Simulation summary

* C₁₃H₁₈O₂ (P1̄): r²SCAN+rVV10 K0 13 GPa
* MnNbHf (Imma): r²SCAN K0 122 GPa
* BaLu2O4 (Cmcm): r²SCAN K0 133 GPa
* 1T-tantalum diselenide (P3̄m1): r²SCAN+rVV10 K0 44 GPa; vs measured: TaSe2 (phase not stated): bulk modulus 44 GPa
* Ti3Cu4In2 (P-3m1): r²SCAN K0 125 GPa
* AgPt₂La₂ (P4/mbm): r²SCAN K0 86 GPa
* Mo₄W₂VNb₂ (C2/m): r²SCAN K0 250 GPa
* HfTiSbP (P-6m2): r²SCAN K0 123 GPa
* Nb4GeB (P4/mcc): r²SCAN K0 206 GPa
* ordered SnTe₀.₅Se₁.₅ (Pmn2₁): r²SCAN+rVV10 K0 31 GPa
* ScZr6In (P-6m2): r²SCAN K0 90 GPa
* Al₃Co₂Ti₃ (P6̄2m): r²SCAN K0 138 GPa